DFT results

According to r2SCAN, the AlInO<sub>3</sub>(11-20) surface (space group R3c) (film 10.3 angstroms in thickness) has an EA of 4.38 eV.
At the HSE06 level, a neutral sulfur antisite on the platinum site in a sheet of Pt<sub>2</sub>Hf<sub>2</sub>S<sub>3</sub>Se<sub>5</sub> (supercell size: 36 atoms) (remark: doubtful) shows an EA of 4.71 eV.
According to r²SCAN+rVV10, a neutral At vacancy (next to 1 Mg and 2 Sn) in a sheet of MgSnAt4 (36-atom cell) has an EA of 3.99 eV.
According to HSE06, the Cd<sub>4</sub>PbTe<sub>5</sub>(100) surface (space group Imm2) (film 6.9 angstroms in thickness) has an EA of 3.51 eV.
According to HSE06+D3, a nanosheet of SiSSe (space group P2<sub>1</sub>/c) (N = 2 layers) has an EA of 2.94 eV.
According to PBEsol, monoclinic ordered In0.5Ga0.25Al0.25Te(100) surface (space group C2) (17.6 Å thin film) has an EA of 4.49 eV.
At the r²SCAN+D3(BJ) level, a nanosheet of BiScTe<sub>3</sub> (space group R3m) (thickness 1 layer) (remark: doubtful) shows an EA of 4.59 eV.
At the TM level, the Au<sub>2</sub>BaSiSe<sub>4</sub>(001) surface (space group I222) (film 12.4 angstroms in thickness) shows an EA of 3.76 eV.
At the r2SCAN level, the Sn<sub>4</sub>PbS<sub>5</sub>(100) surface (space group I4) (film 9.1 angstroms in thickness) shows an EA of 3.37 eV.
According to r2SCAN, a (010) film of CaO3 (about 9 Å thick, with S for the outermost O) has an EA of 3.86 eV.
At the HSE06 level, the TlNa<sub>2</sub>As(010) surface (space group P2<sub>1</sub>/m) (film 6.8 angstroms in thickness) shows an EA of 2.68 eV.
According to BEEF-vdW, a thin (001)-oriented layer of NaSbS<sub>2</sub> (roughly 11 Å in thickness, outermost Na sites occupied by Tl) has an EA of 3.92 eV.
According to HSE06, the Au<sub>2</sub>CaBaAs<sub>2</sub>(11-20) surface (space group P-3m1) (film 6.7 angstroms in thickness) has an EA of 3.75 eV.
At the PBEsol level, a nanosheet of Mo<sub>2</sub>SSe<sub>2</sub>Te (remark: doubtful) shows an EA of 3.98 eV.
According to PBEsol, the Zn<sub>4</sub>O<sub>3</sub>S(100) surface (space group I-42m) (film 11.9 angstroms in thickness) has an EA of 4.61 eV.
According to PBEsol, the SrBaSi(110) surface (space group F-43m) (film 5.5 angstroms in thickness) has an EA of 2.23 eV.